Simulation summary

RuRhPtAl3 (Amm2), (010) surface, 8.3 Å film by HSE06 (remark: doubtful: it includes the strain energy of another functional's geometry) → E_surf 2.23 J/m2